{"compound": "monoclinic hafnium oxide", "space_group": "#14", "system": "complex formed by a Ca dopant on a Hf site and Cu in an interstitial position, charge +2, spin 1/2, about C1 symmetry, nucleus: Hf with 7 O at 2.05 to 2.21 Å, 3.54 Å from the atom with the most spin, mean of 2 alike", "method": "PBEsol on HSE06 geometries", "remark": "the isotropic part lacks core polarization", "isotropic ¹⁷⁷Hf hyperfine coupling a [MHz]": -8.86, "axial ¹⁷⁷Hf hyperfine coupling b (A∥ = a + 2b) [MHz]": 0.38}